HSE06 hybrid DFT predicts that NiBa3O4 (R-3, #148) has a calculated minimum direct band gap of 3.61 eV. r²SCAN + spin-orbit coupling predicts that Mg4MnNb3N8 (R-3m) has a manganese orbital moment m_orb for S ∥ c of -0.003 Bohr magnetons and an orbital magnetic moment of manganese with spins along the a axis of -0.008 Bohr magnetons. r²SCAN+rVV10 gives I-42d SiO2(100) on Fm-3m SnF3(110) an ideal work of separation (W_sep) of 1.19 J/m2 and an interface dipole Δ of -0.16 eV. r²SCAN+rVV10 shifted to the HSE06 gap gives K2CeScS4 (P2/m) a refractive index at 589 nm normal to the ab plane of 2.04, an index of refraction along b at a wavelength of 589 nm of 2.20 and an a-axis refractive index at 589 nm of 2.20. r²SCAN with HSE06 band edges predicts that a substitutional N impurity at the O site in P2O5 (Fdd2, #43) (16b lattice site, (x, y, z) = (0.07, 0.36, 0.47), growth limit where this defect forms most easily) (remark: further charges may be stable) has a defect formation energy with EF halfway between the VBM and CBM of 1.38 eV. r²SCAN with HSE06 band edges predicts that a F monovacancy in ThNF (R-3m, #166) (defect formation energy minimized over growth conditions) has a defect formation energy with EF halfway between the VBM and CBM of 0.14 eV. r²SCAN+rVV10 gives Pu2N2F7 (Cmmm) a number of electrons in occupied 2p states per F atom of 5.5 and a band center ε_2p − E_VBM of occupied F states of -5.30 eV. r2SCAN meta-GGA gives AlIrLa4 (F-43m, #216) an EFG tensor eigenvalue Vzz for Ir of 25.9 ×10²¹ V/m², an asymmetry parameter η of the Ir EFG tensor of 0.00, a magnitude of e²qQ/h at the Ir site of 511 MHz and a position of the highest-frequency peak in the iridium NQR spectrum of 256 MHz. r²SCAN with HSE06 band edges predicts that a substitutional Ho impurity at the Ba site in ZrBaN2 (P4/nmm, #129) (remark: further charges may be stable; 4f levels left out) has a (1+/0) thermodynamic transition level above the valence band edge of 2.06 eV. r²SCAN with HSE06 band edges predicts that Ti on the Al site in TiAl2MgO6 (R3, #146) (3a site (0, 0, 0.21), most favorable growth conditions for the defect) has a defect formation energy ΔHD,q (q = 0, EF = EV) of 0.39 eV. r²SCAN+rVV10 gives Rb3KAu2As2 (Pm) an EFG tensor eigenvalue Vzz for Au of -51.6 ×10²¹ V/m² and an asymmetry parameter η of the Au EFG tensor of 0.09. r²SCAN+rVV10 with HSE06 band edges predicts that a substitutional Ce impurity at the vanadium site in V2O5 (Pnma, #62) (4c position, (x, y, z) = (0.07, 0.25, 0.11), μi fixed by equilibrium with the crystal's decomposition products) has a defect formation energy ΔHD,q (q = 0, EF = EV) of 3.51 eV and a defect formation energy ΔHD,q (q = -1, EF = EV) of 5.34 eV. r²SCAN + spin-orbit coupling gives MgVC2O6 (R-3, #148) a m_orb(V) for M ∥ [1 0.52 0.10] of -0.027 Bohr magnetons. r2SCAN meta-GGA predicts that La2Ba (I4/mmm, #139) has a magnitude of e²qQ/h at the La site of 11.5 MHz and a position of the highest-frequency peak in the lanthanum NQR spectrum of 2.34 MHz. r²SCAN+rVV10 gives SiO2 (100) (I-42d) on IrAs3 (110) an ideal work of separation (W_sep) of 0.92 J/m2 and an interface dipole Δ of 0.61 eV. HSE06 hybrid DFT gives interstitial Mn in α-GeTe (R3m) (remark: further charges may be stable) a zero-phonon line energy E_ZPL for capture of a hole by the defect with charge +1 of 0.49 eV, a relaxation energy E_rel (hole capture, initial charge +1) of 0.14 eV, a ⟨ħω⟩ (h⁺ capture, initial q = +1) of 15 meV, an emission peak energy for radiative hole capture in charge state +1 of 0.36 eV and a luminescence band width at 300 K for capture of a hole by the defect with charge +1 of 0.20 eV.